{"formula": "NaLi2Sb", "sg": "Fm-3m", "case": "neutral vacancy on the Sb sublattice, 32-atom cell, from the pure elements", "xc": "MS0", "remark": "doubtful: the cell isn't fully relaxed", "defect formation energy [eV]": 3.9}
{"formula": "In2Si2O7", "sg": "Fd-3m", "case": "Cd substituting for In, 1 in 8", "xc": "r²SCAN", "net spin moment of the cell [μB]": 1, "largest spin moment on one atom [μB]": 0.104}
{"formula": "MoNi2Si2", "sg": "P4/mbm", "case": "Sb at the Si position, 1 in 12", "xc": "OFR2", "density of states within about 0.4 eV of the Fermi level [states/eV per atom]": 0.303}
{"formula": "MgScNi", "sg": "P4/mmm", "case": "(110) surface, 9.0 Å film", "xc": "GGA-PBEsol", "work function [eV]": 3.7}